Simulation summary

According to DFT-PBEsol, the (010) surface of Ta2W4Mo (Cm) (4.5 Å film) has a work function φ of 4.6 eV.
According to DFT (LDA), the (11-20) BaCuSi surface (P-6m2, no. 187) (8.2 Å film) has a work function φ of 3.1 eV.